Simulation summary

## beta-SiC, calcium substituting for carbon, q = +3, S = 1/2, Ca relaxed off-site, no electron-phonon scattering, defect density 1e20 cm⁻³
PBEsol (partly with r2SCAN force constants) + T-matrix and Boltzmann transport results
remark: the same calculation in r2SCAN missed its lab check on dopants that give free carriers; leaves out scattering by the defect's spin or reorientation; may not be converged in the phonon mesh; from a small supercell, whose images affect the defect strongly
lattice thermal conductivity κ_L at 300 K in the mass-only approximation for defect scattering: 322 W m⁻¹ K⁻¹

## wurtzite AlN (P63mc), K on Al's site, charge -2, no free-carrier scattering, 1e20 defects/cm³
r2SCAN + T-matrix and Boltzmann transport results
remark: this method missed its lab check on dopants that give free carriers; the defect's scattering is probably a little low
lattice thermal conductivity perpendicular to the c axis at 300 K: 123 W m⁻¹ K⁻¹
κ_ph(300 K) along c: 123 W m⁻¹ K⁻¹

## Ga1 In1 O4 Zn1 (No. 160), chromium substituting for zinc, orientationally averaged, ordered configuration, 1×10²⁰ cm⁻³ defects in the +2 charge state with 2 unpaired electrons each, without scattering by free carriers
r2SCAN + T-matrix and Boltzmann transport results
remark: this method missed its lab check on dopants that give free carriers; leaves out scattering by the defect's spin or reorientation; the real, disordered material conducts heat much less well
lattice thermal conductivity κ_L at 300 K in the mass-only approximation for defect scattering: 24.6 W m⁻¹ K⁻¹